Simulation summary

Task: estimate the r²SCAN + SOC result for Bi₃ScO₇ [C222₁, No. 20] (remark: The undoped crystal's own electrons and holes change the coefficient by 10 μV/K or more up to 10²⁰ per cm³ at 300 K, up to 10²¹ at 600 K and up to 10²¹ at 900 K, and the second set's often at heavier doping and lower temperature too. Those values, of which some even have their sign reversed, hang on the overlap, and on giving electrons and holes the same relaxation time. r2SCAN can close a real gap. HSE06 gives these bands a gap of 0.12 eV).
Answer: conductivity-to-relaxation-time ratio (undoped, c direction, 300 K) 1.4 ×10¹⁸ per Ω m s, conductivity-to-relaxation-time ratio (undoped, c direction, 600 K) 3.4 ×10¹⁸ per Ω m s and conductivity-to-relaxation-time ratio (undoped, c direction, 900 K) 6.4 ×10¹⁸ per Ω m s